We ran DFT-r2SCAN on LiAuH₂S₂ [Pm] and found that its average distance from the Li site to its 16 nearest neighbors is 3.249 Å.